Computed values

With transition-state theory on optB88-vdW//r2SCAN+rVV10, we obtain for the reaction O-H* + Ti(NMe2)4 → O-Ti(NMe2)3* + HNMe2 (Ti(NMe2)4 = tetrakis(dimethylamido)titanium) at a full inhibitor layer of bis(dimethylamino)dimethylsilane (bound by SiMe2(NMe2)2 + H* → SiC4H12N* + C2H7N; 2.1 per nm²) on a-SiO$_{2}$ (4.1 OH/nm²) (A = 1.45 nm², P = 10 Pa) (remark: not checked against measurements; an unconfirmed saddle; one patch of a glass that a learned potential made; the slab has a lower form; with estimated vibrations) an Arrhenius activation energy for reaction from the adsorbed state (250 °C) of 0.56 eV, a log k (base 10, k in s⁻¹) for the surface reaction from the adsorbed state at 250 °C of 5.9, a log10 of the backward rate constant (s⁻¹) at 250 °C of 10.8 and a decadic logarithm of the reaction probability per incident molecule at 250 °C of -4.7.
Calculations on the reaction RuCp2 → C10H9Ru* + H* (by C-H scission, on the surface's metal atoms; RuCp2 = bis(cyclopentadienyl)ruthenium) at a full inhibitor layer of butanethiol (bound by BuSH → C4H9S* + ½ H2; 5.6 per nm²), less one molecule per cell, on bare TiN(100) (1.78 nm² cell, gas at 10 Pa) with transition-state theory on r2SCAN+rVV10 (remark: not checked against measurements; from a constrained structure, not a true saddle; the reference layer relaxed to a lower form; with estimated vibrations) yield an Arrhenius activation energy for reaction from the adsorbed state (250 °C) of 3.96 eV, a log10 of the prefactor of the reaction from the adsorbed state in s⁻¹ at 250 °C of 12.8, a log k (base 10, k in s⁻¹) for the surface reaction from the adsorbed state at 250 °C of -25.4 and a decadic logarithm of the reaction probability per incident molecule at 250 °C of -37.7.
Calculations on the reaction Si(nPr)(OMe)3 → SiC5H13O2* + CH2O* + H* (in which further bonds part too; Si(nPr)(OMe)3 = trimethoxy(propyl)silane) on bare Mo(110) (1.12 nm² cell, gas at 10 Pa) with transition-state theory on r2SCAN+rVV10 (remark: this method missed its lab check on sticking probabilities; the adsorbed molecule has a nearly broken bond; with estimated vibrations) yield an Arrhenius activation energy for reaction from the adsorbed state (250 °C) of 0.35 eV, a log10 of the prefactor of the reaction from the adsorbed state in s⁻¹ at 250 °C of 13.3 and a log k (base 10, k in s⁻¹) for the surface reaction from the adsorbed state at 250 °C of 9.9.
With transition-state theory on optB88-vdW//r2SCAN+rVV10, we obtain for the reaction Ru(dmbd)(CO)3 → C9H9O3Ru* + H* (by C-H scission; Ru(dmbd)(CO)3 = tricarbonyl(2,3-dimethylbutadiene)ruthenium) at a full inhibitor layer of 3-hexyne (bound by hexyne → C6H9* + ½ H2; 3.2 per nm²), less one molecule per cell, on clean ruthenium (0001) surface (A = 1.57 nm², P = 10 Pa) (remark: not checked against measurements; with estimated vibrations) an Arrhenius activation energy for reaction from the adsorbed state (250 °C) of 1.44 eV, a log k (base 10, k in s⁻¹) for the surface reaction from the adsorbed state at 250 °C of -2.1 and a decadic logarithm of the reaction probability per incident molecule at 250 °C of -15.2.
Calculations on the reaction Hf(OiPr)4 → Hf(OiPr)3* + OiPr* (Hf(OiPr)4 = tetraisopropoxohafnium) at a full inhibitor layer of bis(dimethylamino)dimethylsilane (bound by SiMe2(NMe2)2 → SiC4H12N* + C2H6N*; 1.3 per nm²), less one molecule per cell, on bare W(110) (1.48 nm² cell, gas at 10 Pa) with transition-state theory on rev-vdW-DF2//r2SCAN+rVV10 (remark: not checked against measurements; with estimated vibrations) yield an Arrhenius activation energy for reaction from the adsorbed state (250 °C) of 0.44 eV, a log k (base 10, k in s⁻¹) for the surface reaction from the adsorbed state at 250 °C of 8.9, a log10 of the backward rate constant (s⁻¹) at 250 °C of 11.8 and a log10 of the forward rate per site in s⁻¹ at 250 °C, ignoring the reverse reaction of 4.1.
Calculations on the reaction [C5H9O2]* + HfCp(NMe2)3 → NMe2* + [C5H9O2]Hf(C5H5)(NMe2)2* (HfCp(NMe2)3 = (cyclopentadienyl)tris(dimethylamido)hafnium) at a full inhibitor layer of pivalic acid (bound by tBuCOOH + OH* → C5H9O2* + H2O; 3.3 per nm²), less one molecule per cell, on a-HfO$_{2}$ (6.7 OH/nm²) (A = 1.19 nm², P = 10 Pa) with transition-state theory on ωB97M-V//r2SCAN+rVV10 (remark: not checked against measurements; an unconfirmed saddle; one patch of a glass that a learned potential made; with estimated vibrations) yield an Arrhenius activation energy for reaction from the adsorbed state (250 °C) of 1.89 eV, a log k (base 10, k in s⁻¹) for the surface reaction from the adsorbed state at 250 °C of -8.7 and a decadic logarithm of the reaction probability per incident molecule at 250 °C of -16.7.
Calculations on the reaction Ru(EtCp)2 → C14H17Ru* + H* (by C-H scission; Ru(EtCp)2 = bis(ethylcyclopentadienyl)ruthenium) at a full inhibitor layer of acetylacetone (enol) (bound by Hacac → C5H7O2* + ½ H2; 2.7 per nm²), less one molecule per cell, on clean copper (111) surface (A = 1.48 nm², P = 10 Pa) with transition-state theory on rev-vdW-DF2//r2SCAN+rVV10 (remark: not checked against measurements; the inhibitors move aside, over an unknown barrier; with estimated vibrations) yield an Arrhenius activation energy for reaction from the adsorbed state (250 °C) of 1.80 eV, a log k (base 10, k in s⁻¹) for the surface reaction from the adsorbed state at 250 °C of -3.4, a log10 of the backward rate constant (s⁻¹) at 250 °C of 8.6 and a decadic logarithm of the reaction probability per incident molecule at 250 °C of -15.3.
With transition-state theory on optB88-vdW//r2SCAN+rVV10, we obtain for the reaction O-H* + ZnEt2 → O-ZnEt* + C2H6 (ZnEt2 = diethylzinc) on a-Al$_{2}$O$_{3}$ (7.2 OH/nm²) (A = 1.11 nm², P = 10 Pa) (remark: r2SCAN+rVV10 missed its lab check on sticking probabilities; one patch of a glass that a learned potential made; the slab has a lower form) an Arrhenius activation energy for reaction from the adsorbed state (250 °C) of 0.38 eV, a log k (base 10, k in s⁻¹) for the surface reaction from the adsorbed state at 250 °C of 8.4, a log10 of the backward rate constant (s⁻¹) at 250 °C of -3.2 and a decadic logarithm of the reaction probability per incident molecule at 250 °C of -0.1.
Calculations on the reaction Ru(EtCp)2 → C14H17Ru* + H* (by C-H scission; Ru(EtCp)2 = bis(ethylcyclopentadienyl)ruthenium) at a full inhibitor layer of 3-hexyne (bound by hexyne → C6H9* + ½ H2; 3.4 per nm²) on clean cobalt (0001) surface (A = 1.47 nm², P = 10 Pa) with transition-state theory on optB88-vdW//r2SCAN+rVV10 (remark: not checked against measurements; a higher saddle may lie on the way; an unconfirmed saddle; with estimated vibrations) yield an Arrhenius activation energy for reaction from the adsorbed state (250 °C) of 2.01 eV, a log k (base 10, k in s⁻¹) for the surface reaction from the adsorbed state at 250 °C of -6.3, a log10 of the backward rate constant (s⁻¹) at 250 °C of 9.7 and a decadic logarithm of the reaction probability per incident molecule at 250 °C of -16.9.
Calculations on the reaction [C2H3O2]* + Hf(NMe2)4 → NMe2* + [C2H3O2]Hf(NMe2)3* (Hf(NMe2)4 = tetrakis(dimethylamido)hafnium) at a full inhibitor layer of acetic acid (bound by AcOH + OH* → C2H3O2* + H2O; 5.6 per nm²) on Cu$_{2}$O(100) model of the Cu native oxide, with 5.6 bridging OH sites per nm² (A = 1.43 nm², P = 10 Pa) with transition-state theory on optB88-vdW//r2SCAN+rVV10 (remark: not checked against measurements; an unconfirmed saddle; with estimated vibrations) yield an Arrhenius activation energy for reaction from the adsorbed state (250 °C) of 1.55 eV, a log k (base 10, k in s⁻¹) for the surface reaction from the adsorbed state at 250 °C of -1.8 and a log10 of the forward rate per site in s⁻¹ at 250 °C, ignoring the reverse reaction of -16.0.
Calculations on the reaction [C4H9O3P]H* + HfCl4 → [C4H9O3P]HfCl3* + HCl at a full inhibitor layer of butylphosphonic acid (bound by BuPO3H2 + OH* → PC4H10O3* + H2O; 4.7 per nm²) on a-Ta$_{2}$O$_{5}$ (4.7 OH/nm²) (A = 1.27 nm², P = 10 Pa) with transition-state theory on optB88-vdW//r2SCAN+rVV10 (remark: not checked against measurements; one patch of a glass that a learned potential made; the slab has a lower form; with estimated vibrations) yield an Arrhenius activation energy for reaction from the adsorbed state (250 °C) of 0.93 eV, a log k (base 10, k in s⁻¹) for the surface reaction from the adsorbed state at 250 °C of 2.4 and a decadic logarithm of the reaction probability per incident molecule at 250 °C of -8.8.
Calculations on the reaction O-H* + HfCl4 → O-HfCl3* + HCl at a full inhibitor layer of butanethiol (bound by BuSH + OH* → C4H9S* + H2O; 2.7 per nm²) on amorphous TiO2 with 4.1 OH per nm² (1.46 nm² cell, gas at 10 Pa) with transition-state theory on rev-vdW-DF2//r2SCAN+rVV10 (remark: not checked against measurements; an unconfirmed saddle; one patch of a glass that a learned potential made; with estimated vibrations) yield an Arrhenius activation energy for reaction from the adsorbed state (250 °C) of 0.87 eV, a log k (base 10, k in s⁻¹) for the surface reaction from the adsorbed state at 250 °C of 4.7, a log10 of the backward rate constant (s⁻¹) at 250 °C of 12.0 and a decadic logarithm of the reaction probability per incident molecule at 250 °C of 0.0.
With transition-state theory on optB88-vdW//r2SCAN+rVV10, we obtain for the reaction N-H* + Hf(OiPr)4 → N-Hf(OiPr)3* + iPrOH (Hf(OiPr)4 = tetraisopropoxohafnium) at a full inhibitor layer of acetylacetone (enol) (bound by Hacac + NH2* → C5H7O2* + NH3; 3.4 per nm²) on non-crystalline Si$_{3}$N$_{4}$ with 4.3 surface NH$_{2}$ and 4.3 surface NH per square nanometer (A = 1.16 nm², P = 10 Pa) (remark: not checked against measurements; crowded by its periodic images; from a constrained structure, not a true saddle; its edge-sharing tetrahedra may be unusually reactive; one patch of a glass that a learned potential made; the slab has a lower form; with estimated vibrations) an Arrhenius activation energy for reaction from the adsorbed state (250 °C) of 5.63 eV and a log k (base 10, k in s⁻¹) for the surface reaction from the adsorbed state at 250 °C of -41.1.
With transition-state theory on rev-vdW-DF2//r2SCAN+rVV10, we obtain for the reaction MoO2Br2 → MoOBr2(H)* + O* (in which its Mo-O bond parts, with what it took from the surface in brackets) on silicon (100) surface, 2×1 dimer reconstruction, with one hydrogen atom on each dimer atom (A = 1.18 nm², P = 10 Pa) (remark: this method missed its lab check on sticking probabilities) an Arrhenius activation energy for reaction from the adsorbed state (250 °C) of 0.80 eV, a log k (base 10, k in s⁻¹) for the surface reaction from the adsorbed state at 250 °C of 4.1, a log10 of the backward rate constant (s⁻¹) at 250 °C of -2.7 and a decadic logarithm of the reaction probability per incident molecule at 250 °C of -10.0.
With transition-state theory on HSE06-D3(BJ)//r2SCAN+rVV10, we obtain for the reaction PH3 → PH2* + H* on clean p(2×2)-reconstructed Ge(100) surface with asymmetric dimers (A = 1.28 nm², P = 10 Pa) (remark: r2SCAN+rVV10 missed its lab check on sticking probabilities; a lower path may exist) an Arrhenius activation energy for reaction from the adsorbed state (250 °C) of 0.62 eV, a log k (base 10, k in s⁻¹) for the surface reaction from the adsorbed state at 250 °C of 6.2, a log10 of the backward rate constant (s⁻¹) at 250 °C of 3.3 and a log10 of the forward rate per site in s⁻¹ at 250 °C, ignoring the reverse reaction of 4.5.